Computed values

When an O atom (bonded to 1 In, 1 Ga and 1 Zn; 3.33 Å from the defect) at interstitial H (charge -1; as H on metal; nearest metals Zn at 1.7 Å, Zn at 1.8 Å, Ga at 3.3 Å, In at 3.5 Å and In at 3.6 Å) in amorphous InGaZnO4 of low density (5.24 g/cm³) is calculated with r2SCAN (remark: such values missed their lab check; a learned potential made the glass; usually not the lowest form at this charge; includes a lasting rearrangement of the glass), the NQCC C_Q for ¹⁷O is 4.89 MHz and the quadrupole asymmetry parameter η is 0.56.